Within ωB97M-V/SMD//B3LYP-D4, the aqueous cleavage of the Si-F bond of Si(OH)3-F by water (no further explicit waters, etchant at 1 mol/L, associative path) (remark: this method missed its lab check) is found to have a ΔE‡_elec(gas) contribution to ΔG‡ (25 °C) of 97.1 kJ/mol, an implicit solvation term in ΔG‡ (25 °C) of -5.3 kJ/mol, a zero-point energy contribution to the Gibbs free energy of activation at 25 °C of 10.3 kJ/mol, a thermal enthalpy contribution to the Gibbs free energy of activation at 25 °C of -5.3 kJ/mol and a −TΔS‡ at 25 °C of 33.1 kJ/mol.
Within B2GP-PLYP-D3(BJ)//ωB97X-D3(BJ), the gas-phase dissociative electron attachment e⁻ + WHEt5 → WEt5 + H⁻ (remark: not checked against measurements) is found to have a minimum energy thermochemically required for the reaction at 0 K of 1.59 eV.
A Zn atom (bonded to 5 O; 3.38 Å from the defect) at interstitial H (charge -1; as H on metal; nearest metals Zn at 1.6 Å, Zn at 1.9 Å, Zn at 2.1 Å, Zn at 3.0 Å and Zn at 3.1 Å) in In-Zn-O in the amorphous phase (In:Zn at. ratio 1:5) was studied in LAK on r2SCAN geometries (remark: such values missed their lab check; a learned potential made the glass; usually not the lowest form at this charge), where its ⁶⁷Zn quadrupole coupling constant (C_Q) equals 9.0 MHz.
Within r2SCAN, a Ga atom (bonded to 5 O; 3.60 Å from the defect) at an O vacancy holding one H (charge +1; as H on metal; the missing O was bonded to 3 In and 1 Ga; nearest metals In at 2.2 Å, In at 2.2 Å, In at 2.2 Å, Ga at 2.3 Å and Ga at 4.0 Å) in In-Ga-O in the amorphous phase (In:Ga at. ratio 2:1) (remark: not checked against measurements; a learned potential made the glass; without the cell's charged background, about 0.2 eV higher per unit of positive charge; with the core hole its sign may differ) is found to have a Ga 1s binding energy shift in the initial-state approximation, relative to the Ga mean in the pristine film of -0.04 eV and a change in the atom's initial-state Ga 1s binding energy on introducing the defect of 0.14 eV.
the cluster-model (Si10, H-capped, (100)-like) edge SiHF-Si bond under oxidation by H2O2 with HCl in aqueous solution (3 further explicit waters, etchant at 1 mol/L, its parts already together, one-step oxidation) was studied in r2SCAN-D4/SMD//B3LYP-D4 (remark: this method missed its lab check), where its Gibbs energy of activation at 25 °C taken as the largest increase from the reactants or any preceding minimum equals 55.5 kJ/mol and its log10 of the reaction rate per bond in 1/s from the Eyring equation at 25 °C with the preassociated etchant complex at 1 M equals 3.1.
A random distribution of W on the Cu sublattice of Cu in Fm-3m, #225 (12.0 per 100 lattice sites, atoms at rest, averaged over directions) was studied in r2SCAN + Kubo-Greenwood on PBEsol geometries, where its ρ0 equals 138 μΩ·cm and its residual electrical resistivity normalized by defect concentration equals 11 μΩ cm per % of sites.
monolayer boron phosphide on a polar monolayer of α-In2Se3-type Ga2Se3 (2×2 on √3×√3 cells, rotated by 30°, the polar layer strained to fit, the polar layer's dipole towards boron phosphide, which lies on its fourfold side) was studied in rev-vdW-DF2 with spin-orbit coupling (remark: not checked against measurements), where its valence band offset (boron phosphide's edge minus the polar layer's) equals -0.621 eV, its valence band edge of boron phosphide relative to the vacuum below the polar layer equals -6.555 eV, its conduction band offset (boron phosphide's edge minus the polar layer's) equals -0.656 eV and its conduction band edge of boron phosphide relative to the vacuum below the polar layer equals -5.651 eV.
Ag at the (11-24)[1-100] symmetric tilt grain boundary in hcp Ru (substituting for Ru, 1.55 solute atoms per nm²) was studied in LAK + Landauer transport (remark: the same calculation in r2SCAN missed its lab check on pure metals' clean boundaries; may not be converged), where its change in specific resistance relative to the clean grain boundary equals -0.060 fΩ m², its area-specific resistance equals 0.689 fΩ m², its mean electron reflection probability equals 54.9 % and its specific Landauer conductance (per unit area) equals 0.7970 ×10¹⁵ S/m².
nitrogen vacancy near the interface of (0001)-oriented GaN with Al2SiO5 (6.2 Å into the GaN from interface 2, the N face, (000-1), of GaN against Al2SiO5, at a site bonded to 4 Ga) was studied in r2SCAN (remark: one site in one model; the same calculation in HSE06 missed its lab check), where its U_eff (q = +2) equals -0.07 eV, its U_eff (q = +1) equals 2.48 eV and its U_eff (q = 0) equals 0.16 eV.
Substitutional magnesium on the zirconium site next to substitutional nitrogen on the oxygen site (Mg_{Zr}–N_{O}) in monoclinic ZrO2 (charge +2, spin 1/2, on the O site with 3 Zr at a mean 2.09 Å, about C1 symmetry, nucleus: Zr with 7 O at 2.05 to 2.29 Å, 3.09 Å from the atom with the most spin) was studied in HSE06, where its e²qQ/h (⁹¹Zr) equals 16.7 MHz, its η equals 0.79, its spin-up minus spin-down electron count in the atom's Voronoi cell equals 0.011 electrons, its l = 0 projected spin population in the atom's PAW sphere equals 0.003 electrons, its p contribution to the site's PAW-sphere spin magnetisation equals 0.001 electrons and its d-projected spin magnetization within the atom's PAW sphere equals 0.007 electrons.
Within RPBE on r2SCAN geometries, a tungsten interstitial defect (W_{i}) in TiSi2 in Cmcm, #63 (remark: not checked against measurements) is found to have a solution energy of W relative to bulk W of 3.98 eV.
Within PW6B95-D3(BJ)//ωB97X-D3(BJ), the metathesis reaction GeH3Cl + BH3 → GeH4 + BH2Cl in the gas phase (remark: not checked against measurements) is found to have an enthalpy of the singlet transition state relative to the separated reactants at 298 K of 28.1 kJ/mol.